First-principles data

formula & space group & case & functional & max. atomic spin moment m_s [μB] \\
\hline
CuB2C8N8 & C2/m & - & SOGGA & 0.663 \\
Mo2VSe5Te & Cm & sheet, 1 layer & r2SCAN & 0.933 \\